{"compound": "W18Se35S", "space_group": "P3m1", "method": "r²SCAN+rVV10", "E_f [eV per atom]": -0.6}
{"compound": "(NO2)8NbSb7F48", "space_group": "Immm", "method": "optB86b-vdW", "E_f [eV per atom]": -1.8}
{"compound": "SrNiGe2", "space_group": "Cmcm", "method": "r2SCAN", "E_f [eV per atom]": -0.6}
{"compound": "Mg2ScSbO6", "space_group": "R3", "method": "r2SCAN", "E_f [eV per atom]": -2.8}
{"compound": "Mg4Al", "space_group": "Immm", "method": "r²SCAN+rVV10", "E_f [eV per atom]": 0.0}
{"compound": "Sc6Ni2Ge", "space_group": "P-62m", "method": "r2SCAN", "E_f [eV per atom]": -0.4}
{"compound": "Al5C3N", "space_group": "P63mc", "method": "r²SCAN+rVV10", "E_f [eV per atom]": -0.5}
{"compound": "Ge2Te3", "space_group": "R-3m", "method": "r²SCAN+rVV10", "E_f [eV per atom]": 0.0}
{"compound": "Y6Se2S3", "space_group": "C2/m", "method": "r2SCAN", "E_f [eV per atom]": -2.0}
{"compound": "BaCo2Ge2", "space_group": "I4/mmm", "method": "r2SCAN", "E_f [eV per atom]": -0.3}
{"compound": "YCoSn", "space_group": "Pnma", "system": "treated as non-magnetic", "method": "r2SCAN", "E_f [eV per atom]": -0.4}
{"compound": "Ca2(CN2)F2", "space_group": "P-3m1", "method": "HSE06", "E_f [eV per atom]": -2.3}
{"compound": "LaPd2Cu", "space_group": "Pnma", "method": "r2SCAN", "E_f [eV per atom]": -0.6}
{"compound": "ThMnSi2", "space_group": "Cmcm", "method": "r2SCAN", "E_f [eV per atom]": -0.6}
{"compound": "ZrNbC2", "space_group": "R-3m", "method": "r2SCAN", "E_f [eV per atom]": -0.8}
{"compound": "Ba3H5I", "space_group": "Cmcm", "method": "r²SCAN+rVV10", "E_f [eV per atom]": -0.9}